monoclinic La2Cu2Ga (space group C2/m), neutral vacant La site, 35-atom cell / r2SCAN / mean outward relaxation of the nearest neighbours around the defect: -0.081 Å / maximum host-atom displacement: 0.453 Å
tetragonal IrRh3 (100) (space group I4/mmm), 5.7 Å film / LDA / density of states within about 0.2 eV of the Fermi energy: 1.430 states/eV per atom
hexagonal ScTe (11-20) (space group P6_3/mmc), 4.1 Å film / SevenNet-l3i5 (machine-learned potential) / E_surf: 0.47 J m⁻²
tetragonal Sr8ZnBi5 (space group I-4), neutral vacant Bi site (site 1 of 2), 28-atom cell, from the pure elements / PBEsol / formation energy E_f: 2.33 eV
cubic Ti3Te (111) (space group Pm-3m), 11.8 Å film / HSE06 / density of states within about 0.2 eV of the Fermi energy: 0.701 states/eV per atom
tetragonal Hf4TiN5 (space group I4/m) / r2SCAN / ΔE_f: -1.88 eV per atom
orthorhombic Mn4Co3Ni (space group Fmm2) / BLYP (remark: doubtful: it includes the strain energy of another functional's geometry) / ΔE_f: 0.08 eV per atom
monoclinic Ga6Te5Se (space group Cm), two-dimensional structure, 2 layers / r²SCAN+D4 (remark: doubtful) / electron affinity χ: 3.54 eV
monoclinic Cu2CdSiSSe3 (010) (space group Cm), 11.9 Å film / HSE06 / calculated smallest valence-to-conduction band gap at the same k-point: 2.087 eV
orthorhombic V3WRu2 (space group Cmmm) / PBEsol / lowest optical phonon frequency at Γ (imaginary shown as negative): 134.1 1/cm
MgRuO4 (space group Pnc2), neutral Ru-on-Mg antisite, 24-atom cell, from the pure elements / HSE06 (remark: doubtful: it includes the strain energy of another functional's geometry) / formation energy E_f: 1.84 eV
tetragonal Ca2Cu3AlGe4 (space group P-4m2) / HSE06 / C33: 167.9 GPa / C44: 43.21 GPa / ν_VRH: 0.257
Sr3V2O8 (space group R-3m), Na substituting for V, 1 in 4 / r2SCAN (remark: doubtful: two programs disagree under PBEsol) / total spin moment per cell: 4 μB / maximum site-projected spin moment: 0.964 μB
Na4BaAs2 (space group R-3m) / HSE06 / calculated VBM–CBM gap: 1.18 eV
ZrGe2O6, slab model of the (10-11) surface, about 12 Å thick (on the ordered crystal's own axes), with S for the outermost O / r2SCAN / ionization potential (IP): 6.71 eV
orthorhombic MnFeGe (010) (space group Pmmn), 3.8 Å film / HSE06 / net magnetic moment μ: 2.34 μB per atom